Simulation summary

SnScTe(001) surface in P4/nmm, no. 129, thickness t = 8.8 Å by r2SCAN => mean distance to the nearest neighbour 3.010 Å, distance between the film's outermost nuclei 7.076 Å, shortest distance between two atoms 2.893 Å